First-principles data

Compound  Space group  Case  Method  Density of states within about 0.2 eV of the Fermi level [states/eV per atom]  Spin polarisation near the Fermi level [%]  Largest spin moment on one atom [μB]
WV4C5  P-6m2  on the lattice of WMo4C5  HISS  0.130  78.29  1.139